DFT results

With r²SCAN, we obtain for LiHSeO3 (space group P212121) a largest clamped film e31f of 0.09 C/m² and a largest harvesting figure of 0.16 GPa.

With r2SCAN+rVV10 and r2SCAN, we obtain for Ag2MgTiSe4 (space group #82) a largest clamped film e31f of 0.36 C/m² and a largest harvesting figure of 1.4 GPa.